Computed values

With r²SCAN, we obtain for the (110) surface of SrGa2Al2 [I4/mmm] an E_surf of 0.9 J/m².
With r²SCAN, we obtain for CoZrScSi2 [No. 12] (remark: the magnetic order is undecided) a net magnetization of 0.1 μB/atom.
Calculations on hafnium digermanide [No. 63] (wavelength: 633, thickness: 10) with r²SCAN yield a lowest plasma energy ħω_p over all polarisations of 2.45 eV, an intermediate principal plasma energy normalized to the largest of 0.98, an optical reflectance for 633 nm light of 57 %, a quasi-static Q_LSPR (−ε_1/ε_2) at 633 nm of 0.00, a CIE 1976 lightness (L*) of 80 and an a* (redness/greenness) of 1.
Calculations on Mg4CdSe5 [P3m1] with a switching path (energies and Berry phases in r2SCAN+rVV10) yield an intrinsic coercive field of 21.8 MV/cm.
With r²SCAN, we obtain for the (211) Al2MgTe4 surface [No. 82] an E_surf of 0.5 J/m².
With r²SCAN, we obtain for DyAgTe2 [P-421m] a lattice thermal conductivity κ_a at 300 K from r2SCAN BTE calculations of 1.01 W/m-K, a lattice contribution to the thermal conductivity along b at 300 K (Boltzmann transport, r2SCAN meta-GGA) of 1.01 W/m-K, a κ_L,c(300 K) from DFT (r2SCAN) + phonon BTE of 1.02 W/m-K, a cutoff MFP giving half of the total lattice thermal conductivity at 300 K by the BTE with the r2SCAN meta-GGA of 27.5 nm, an isotopically pure average lattice thermal conductivity at 300 K (r2SCAN, BTE) of 1.01 W/m-K and a four-phonon contribution to the total scattering rate of heat-carrying phonons at 300 K (r2SCAN) of 12.7 %.
Calculations on FeLi4SbO6 [No. 5] with r2SCAN+U yield a bulk modulus B of 105 GPa.
Calculations on Ru2HoB2 [No. 70] with r²SCAN yield a density of 9.14 g/cc, an energy relative to competing phases of -29 meV/atom and a N(E_F) of 0.25 per eV per atom.